Calculated properties

Crystal; Space group; Case; Functional; Remark; Result
ordered CuGa0.5Al0.5O2; P-3m1; -; r2SCAN; -; magnetic moment per atom 0.00 μB/atom
Ga2SnTe; I-42d; (112) surface; r²SCAN+rVV10; -; surface energy 0.70 J m⁻²
LiGa6Si; Cmc21; -; r²SCAN+rVV10; -; magnetic moment per atom 0.00 μB/atom
Ta2Nb2V7Ge; P-3m1; -; PBEsol; -; "shear modulus G 76 GPa; Young's modulus E 203 GPa"
ordered Ge0.5Si0.5As; P63mc; -; r²SCAN+rVV10; -; ΔH_f -0.06 eV/atom
HfAs2S2; P-3m1; -; HSE06; -; calculated minimum direct band gap 1.37 eV
Li6MgCl8; P-42m; temperature: 300; Boltzmann equation in r²SCAN; -; "average lattice thermal conductivity at room temperature (r2SCAN) 3.4 W m-1 K-1; lowest principal lattice thermal conductivity at room temperature from the phonon Boltzmann equation with r2SCAN force constants 3.40 W m-1 K-1; lattice thermal conductivity anisotropy ratio κ_max/κ_min at room temperature (BTE, r2SCAN) 1.02; mean fractional phonon linewidth at room temperature from r²SCAN Boltzmann transport calculations 2.70 %; proportion of κ_L due to wave-like phonon tunnelling at room temperature (Boltzmann equation, r2SCAN) 9.00 %"
RhTa5O14; P-1; -; HSE06; -; calculated E_gap 3.02 eV
Bi2As; Imma; -; r²SCAN+rVV10; -; "spin polarization P of the electric current (P < 0 for minority spin) 0.00 %; RMS Fermi velocity v_F,rms 9.02 10⁵ m/s; lowest intraband plasma frequency over all polarization directions 2.20 eV; resistivity–MFP product 46.4 10⁻¹⁶ Ω m²; ρ × λ (best axis) 26.5 10⁻¹⁶ Ω m²; resistivity × electron MFP, worst axis 77.2 10⁻¹⁶ Ω m²"
TbTe; Fm-3m; -; r²SCAN+rVV10; -; bulk modulus 72 GPa
KTaSi2O7 (001) surface; P4bm; -; r2SCAN; may be polar; surface energy 0.77 J m⁻²
ZrO(SeO3); P21/m; -; r²SCAN+D4; -; "wavenumber of the softest optical phonon 69 1/cm; maximum zone-center phonon frequency with LO-TO splitting 928 1/cm; total hyperbolic bandwidth 702 1/cm; lowest polar phonon frequency 122 1/cm"
Al3Sb4; R3m; (11-20) surface; r²SCAN+rVV10; -; ionization energy 4.61 eV
CaCeAs2; R-3m; -; r2SCAN; -; bulk modulus 62 GPa
MgIn2SnAs4; I-42m; -; Boltzmann equation in r²SCAN+rVV10; -; "proportion of κ_L due to wave-like phonon tunnelling at room temperature (Boltzmann equation, r2SCAN) 0.67 %; lattice thermal conductivity anisotropy ratio κ_max/κ_min at room temperature (BTE, r2SCAN) 1.01; lowest principal lattice thermal conductivity at room temperature from the phonon Boltzmann equation with r2SCAN force constants 12.52 W m-1 K-1; mean fractional phonon linewidth at room temperature from r²SCAN Boltzmann transport calculations 0.86 %; r²SCAN+rVV10 κ_l,avg at room temperature 12.6 W m-1 K-1"
Sr3SnS4; R3m; -; r²SCAN+rVV10; -; ΔH_f -2.00 eV/atom
Cs2RbAsTe3; C2/c; -; r²SCAN+rVV10; -; magnetic moment per atom 0.00 μB/atom
PtGa; P6/mmm; (0001) surface; r2SCAN; -; surface energy 1.11 J m⁻²
TaON; Pca21; -; r²SCANh, of the electrons alone, at long wavelengths; -; "birefringence δ 0.130; index of refraction 2.743"
LiBeN; R3m; -; vdW-DF3-opt2; -; "density 2.04 g/cc; energy above the convex hull of competing phases 31 meV per atom"
rock salt yttrium monotelluride; -; -; r²SCAN+rVV10; -; ΔH_f -1.53 eV/atom
CrF2 (chromium difluoride); P42/mnm; -; r2SCAN; -; "shear modulus G 15 GPa; Young's modulus E 40 GPa"
Nb19Ge5; P2/m; (10-2) surface; r2SCAN; -; surface energy 2.29 J m⁻²
NdZn2Ge2; I4/mmm; -; r2SCAN; -; "shear modulus G 15 GPa; Young's modulus E 43 GPa"